{"compound": "Ta11W", "space_group": "Cmmm", "system": "(010) surface, 20.8 Å film", "method": "PBEsol", "work function [eV]": 4.83}
{"compound": "AlIn2N2Sb", "space_group": "Cm, monoclinic", "method": "MACE-MPA-0 (machine-learned potential)", "remark": "doubtful: it relaxed to a cell whose proportions differ from the given one's by over 8%", "K_0 [GPa]": 85}
{"compound": "AsGa6N5", "space_group": "Cm, monoclinic", "method": "HSE03", "N(E) within ~0.4 eV of E_F [states/eV per atom]": 0.028}
{"compound": "AlInMgTe4", "space_group": "I-4, tetragonal", "system": "indium-site lead, 1 in 5", "method": "SevenNet-l3i5 (machine-learned potential)", "substitution energy E_sub [eV]": 0.43}
{"compound": "PdSi2Ti2", "space_group": "P4/mbm, tetragonal", "system": "neutral antisite silicon on the palladium sublattice, 30-atom cell", "method": "LDA", "N(E) within ~0.4 eV of E_F [states/eV per atom]": 0.638}
{"compound": "MnFeS3", "space_group": "P21/m", "system": "(010) surface, 9.7 Å film", "method": "HSE06", "magnetization M [μ_B/atom]": 1.00}
{"compound": "AsAu6Cs2Rb4Sb3", "space_group": "Pm, monoclinic", "method": "r²SCAN", "strong-absorption onset (α = 10 μm⁻¹) [eV]": 1.994, "reflectance at 589 nm [%]": 39.36, "real part of the complex refractive index at 589 nm": 4.196, "extinction coefficient κ (λ = 589 nm)": 0.826, "real part of the complex refractive index at 193 nm": 1.294, "extinction coefficient κ (λ = 193 nm)": 1.244}
{"compound": "PuSi", "space_group": "Pnma", "system": "(001) surface, 11.2 Å film", "method": "r²SCAN", "magnetization M [μ_B/atom]": 2.95}
{"compound": "RuCoCu4Au3", "space_group": "Imm2", "method": "r²SCAN", "volumetric mass density [g/cm^3]": 13.23, "average nearest-neighbour interatomic distance [Å]": 2.558, "a [Å]": 3.743, "b-axis lattice constant [Å]": 8.303, "lattice constant c [Å]": 8.117, "average bond length from Au to its 12 closest atoms [Å]": 2.750}
{"compound": "PtRhTiZn", "space_group": "I-4m2, tetragonal", "system": "rhodium-site manganese, 20% Mn", "method": "vdW-DF2", "N(E) within ~0.4 eV of E_F [states/eV per atom]": 0.497, "spin polarisation in the vicinity of the Fermi level [%]": -16.27, "total magnetization of the cell [μB]": 2.041, "maximum atom-resolved spin moment [μB]": 2.412}
{"compound": "As2Be2LiNa", "space_group": "P-3m1, trigonal", "system": "neutral sodium vacancy, 54-atom cell, from the pure elements", "method": "r²SCAN", "remark": "doubtful", "formation enthalpy [eV]": 2.19}
{"compound": "Rb2Ga2Se3S", "space_group": "P1", "method": "r²SCAN", "calculated band gap [eV]": 3.03}
{"compound": "Al3Ga2InP6", "space_group": "P-4m2, tetragonal", "system": "neutral gallium interstitial, 24-atom cell, from the pure elements", "method": "HSE06", "remark": "doubtful: it includes the strain energy of another functional's geometry", "formation enthalpy [eV]": 3.55}
{"compound": "CoPd2", "space_group": "Immm, orthorhombic", "system": "(001) surface, 4.0 Å film", "method": "BLYP", "work function [eV]": 4.20}
{"compound": "As2AuPdSr", "space_group": "P4/nmm, tetragonal", "system": "(100) surface, 6.7 Å film", "method": "PBEsol", "calculated band gap [eV]": 0.00}
{"compound": "CrMo4", "space_group": "I4/m, tetragonal", "system": "neutral molybdenum vacancy, 25-atom cell, Mo-rich", "method": "LDA", "remark": "doubtful: it includes the strain energy of another functional's geometry", "formation enthalpy [eV]": 3.33}